Compound, Space group, Case, Method, Remark, Result
SnBeAg2Se4, I-4, -, HSE06 + SOC, -, thermoelectric power of the undoped crystal parallel to the a axis at 900 K -537 μV/K; intrinsic Seebeck coefficient along the c axis at 900 K -544 μV/K
double perovskite MoNiBa2O6, Fm-3m, -, r²SCAN+U, without LO-TO splitting, highest phonon wavenumber at q = 0 (without LO–TO splitting) 778 cm^-1
CrLiCl4, Imma, at 300 kelvin, r²SCAN+U, -, "median vg (heat carriers, lowest-κ direction) 1.6 km s⁻¹; τ_median of heat carriers along the axis of smallest κ 7.7 ps"
YScCr2O6, R3, -, r²SCAN+U and HSE06, -, effective e33 along the optimum direction 2.11 C m⁻²; max. longitudinal piezo coefficient d 13.2 pC/N; largest shear component of the piezoelectric strain tensor 13.5 pC/N; unsigned hydrostatic piezo coefficient dh 8.0 pC/N; maximum longitudinal piezoelectric voltage coefficient 81.8 mV m/N; largest squared electromechanical coupling coefficient for thickness vibration 13.8 %
BaAg2SiSe2S2, C2, -, r²SCAN and r²SCAN+rVV10, signs depend on the cell's orientation, electronic contribution to the electro-optic coefficient r43 -0.58 pm/V; electronic contribution to the electro-optic coefficient r12 0.76 pm/V; electronic contribution to the electro-optic coefficient r61 0.86 pm/V; electronic contribution to the electro-optic coefficient r32 -0.51 pm/V; electronic contribution to the electro-optic coefficient r41 -0.17 pm/V; electronic contribution to the electro-optic coefficient r63 -0.22 pm/V
ScTaIr2Sb2, Pmn21, -, HSE06 + SOC, -, electrical conductivity per relaxation time σ/τ of the undoped material at 600 K 8.1e-05 ×10¹⁸ per Ω m s; electrical conductivity per relaxation time σ/τ of the undoped material at 900 K 0.0054 ×10¹⁸ per Ω m s
BaSi2-type strontium digermanide, -, -, r2SCAN meta-GGA, -, static k value 20.6
Ta2Sr3O8, C2/c, conduction electrons, r²SCAN + SOC, -, Seebeck coefficient α for a doping density of 1e+18/cm³ at room temperature -677 μV/K; Seebeck coefficient α for a doping density of 1e+19/cm³ at room temperature -479 μV/K; Seebeck coefficient α for a doping density of 1e+20/cm³ at room temperature -284 μV/K; Seebeck coefficient α for a doping density of 1e+21/cm³ at room temperature -110 μV/K